DFT results

When F* on Ru(0001) is calculated with rev-vdW-DF2, the minimum bond length from adsorbed-species fluorine to surface ruthenium is 2.25 Å.